First-principles data

Ge–Si bond cleavage in GeH(SiH3)2-SiH3 (a cluster model of SiGe) by HF in aqueous solution, 3 extra explicit H2O, [etchant] = 1 M, direct route, no adduct / ωB97M-V/SMD//B3LYP-D4 (remark: this method missed its lab check; ωB97M-V's barriers for Ge and SiGe are far above those from measured etch rates) / Gibbs energy barrier at 25 °C (largest rise from the reactants or any minimum reached first): 187.2 kJ/mol / log10 of the Eyring rate per bond in s⁻¹ (25 °C, 1 mol/L of etchant): -20.0 / log10 of the second-order Eyring rate constant per bond in L mol⁻¹ s⁻¹ (25 °C, dilute limit): -20.0
a-Al2O3/a-In3GaZn2O8 interface with a nearby oxygen vacancy, within a-Al2O3, 5.2 Å beyond interface 2, first shell of 3 Al / HSE06 (remark: one site in one model; one charge is only metastable; the defect moves or rebonds away from this site; a lower structure may be missing; this method missed its lab check) / transition level above valence band of amorphous In3GaZn2O8 (+2/+1): 5.34 eV / transition level below conduction band of amorphous In3GaZn2O8 (+2/+1): -3.07 eV / transition level above valence band of amorphous Al2O3 (+2/+1): 5.59 eV / transition level below conduction band of amorphous Al2O3 (+2/+1): -0.15 eV / transition level above valence band of amorphous In3GaZn2O8 (+2/0): 4.08 eV / transition level below conduction band of amorphous In3GaZn2O8 (+2/0): -1.81 eV